Calculated properties

Calculations on the N$_{S}$-V$_{S}$ associate in tungstenite (WS$_{2}$) (space group P6$_{3}$/mmc) (2H polytype, at the measured lattice, charge +1, C3v symmetry, atom: the defect's N, with 3 W as neighbours) with r²SCAN yield a largest eigenvalue of the on-site force-constant matrix (all other atoms held fixed) of 27.6 eV/Å², a second-largest eigenvalue of the single-atom Hessian (all other atoms frozen) of 27.3 eV/Å² and a smallest eigenvalue of the on-site force-constant matrix with all other atoms held fixed of 10.6 eV/Å². Calculations on the N$_{O}$-Na$_{Mg}$ associate in MgO (space group Fm$\bar{3}$m) (charge +4, Cs symmetry, atom: the defect's Na, with 5 O and 1 N as neighbours) with r²SCAN yield a largest eigenvalue of the on-site force-constant matrix (all other atoms held fixed) of 14.8 eV/Å², a second-largest eigenvalue of the single-atom Hessian (all other atoms frozen) of 10.7 eV/Å² and a smallest eigenvalue of the on-site force-constant matrix with all other atoms held fixed of 8.74 eV/Å². With r²SCAN, we obtain for the Ti$_{Hf}$-H$_{i}$ associate in HfZrO$_{4}$ (space group Pc) (polar orthorhombic phase, Hf and Zr in alternate (001) planes, charge 0, C1 symmetry, atom: the defect's H, with 1 O, 1 Ti and 1 Zr as neighbours) a largest eigenvalue of the on-site force-constant matrix (all other atoms held fixed) of 45.8 eV/Å², a second-largest eigenvalue of the single-atom Hessian (all other atoms frozen) of 2.83 eV/Å², a smallest eigenvalue of the on-site force-constant matrix with all other atoms held fixed of 2.08 eV/Å² and a decrease in harmonic zero-point energy on replacing hydrogen with deuterium of 91 meV. Calculations on the Cl$_{S}$-H$_{i}$ associate in 2H-MoS$_{2}$ (space group P6$_{3}$/mmc) (2H polytype, at the measured lattice, charge -1, Cs symmetry, atom: the defect's H, with 2 Mo and 1 Cl as neighbours) with r²SCAN yield a largest eigenvalue of the on-site force-constant matrix (all other atoms held fixed) of 6.57 eV/Å², a second-largest eigenvalue of the single-atom Hessian (all other atoms frozen) of 5.28 eV/Å², a smallest eigenvalue of the on-site force-constant matrix with all other atoms held fixed of 2.36 eV/Å² and a decrease in harmonic zero-point energy on replacing hydrogen with deuterium of 60 meV. With r²SCAN, we obtain for B on Be's site next to interstitial H in wurtzite BeO (space group P63mc) (charge 0, Cs symmetry, atom: the defect's H, with 1 B and 2 Be as neighbours) a largest eigenvalue of the on-site force-constant matrix (all other atoms held fixed) of 31.7 eV/Å², a second-largest eigenvalue of the single-atom Hessian (all other atoms frozen) of 12.0 eV/Å², a smallest eigenvalue of the on-site force-constant matrix with all other atoms held fixed of 9.92 eV/Å² and a decrease in harmonic zero-point energy on replacing hydrogen with deuterium of 113 meV. Calculations on the P$_{Si}$-Y$_{Zr}$ associate in ZrSiO$_{4}$ (space group I4$_{1}$/amd) (charge 0, C2v symmetry, atom: the defect's P, with 4 O as neighbours) with r²SCAN yield a largest eigenvalue of the on-site force-constant matrix (all other atoms held fixed) of 73.1 eV/Å², a second-largest eigenvalue of the single-atom Hessian (all other atoms frozen) of 62.4 eV/Å² and a smallest eigenvalue of the on-site force-constant matrix with all other atoms held fixed of 54.7 eV/Å². With r²SCAN, we obtain for the Al$_{Ge}$-P$_{Ge}$ associate in diamond-cubic Ge (space group Fd$\bar{3}$m) (at the measured lattice, charge 0, C3v symmetry, atom: the defect's P, with 3 Ge and 1 Al as neighbours) a largest eigenvalue of the on-site force-constant matrix (all other atoms held fixed) of 11.6 eV/Å², a second-largest eigenvalue of the single-atom Hessian (all other atoms frozen) of 10.7 eV/Å² and a smallest eigenvalue of the on-site force-constant matrix with all other atoms held fixed of 10.7 eV/Å². Calculations on the N$_{O}$-Si$_{Zn}$ associate in wurtzite ZnO (charge +1, Cs symmetry, atom: the defect's N, with 1 Si and 3 Zn as neighbours) with r²SCAN yield a largest eigenvalue of the on-site force-constant matrix (all other atoms held fixed) of 33.7 eV/Å², a second-largest eigenvalue of the single-atom Hessian (all other atoms frozen) of 14.6 eV/Å² and a smallest eigenvalue of the on-site force-constant matrix with all other atoms held fixed of 14.4 eV/Å².